O interstitial near the amorphous HfO2/amorphous InGaZn4O7 interface, 3.1 Å into the amorphous InGaZn4O7 from interface 1, bonded to 1 Ga + 1 In + 2 Zn at charge 0, bonded to 1 Ga + 1 In + 2 Zn at charge -2 / TASK (remark: one site in one model; the glass itself may hold the carrier; includes a wider rearrangement of the stack; the same calculation in HSE06 missed its lab check) / (0/-2) charge transition level above the VBM of amorphous InGaZn4O7: 0.86 eV
O interstitial near the amorphous Al2O3/amorphous InGaZn4O7 interface, 0.3 Å into the amorphous Al2O3 from interface 2, bonded to 1 Al + 1 O at charge 0, bonded to 2 Al + 1 Ga at charge -2 / HSE06 (remark: one site in one model; not converged with the cell's size; this method missed its lab check) / (0/-2) charge transition level above the VBM of amorphous InGaZn4O7: 1.65 eV / energy from the 0/-2 transition level up to the amorphous InGaZn4O7 CBM: 0.82 eV / (0/-2) charge transition level above the VBM of amorphous Al2O3: 1.74 eV / energy from the 0/-2 transition level up to the amorphous Al2O3 CBM: 3.70 eV